Computed values

With ωB97M-V/SMD//B3LYP-D4, we obtain for the first transition state of Si-Ge bond breaking in the aqueous etching of SiGe by HF (modeled with the SiH₂(GeH₃)-GeH₃ cluster) (6 further explicit waters, etchant at 1 mol/L, associative path; at this point: Si-F forms) a Si-Ge Wiberg bond order (bond to the leaving group) of 0.86, an intrinsic atomic orbital charge on the central Si of 0.48 e, an intrinsic atomic orbital charge on the leaving Ge of 0.08 e and a Si-F Wiberg bond order (forming bond) of 0.19. Calculations on Si(OH)₃-GeH₃ + HF₂⁻ + NH₄⁺ in water, first intermediate of Si-Ge bond cleavage (cluster model of SiGe) (3 further explicit waters, etchant at 1 mol/L, its parts already together, associative path; at this point: adduct) with ωB97M-V/SMD//B3LYP-D4 yield a Si-Ge Wiberg bond order (bond to the leaving group) of 0.85, an intrinsic atomic orbital charge on the central Si of 1.60 e, an intrinsic atomic orbital charge on the leaving Ge of 0.09 e and a Si-F Wiberg bond order (new bond) of 0.46.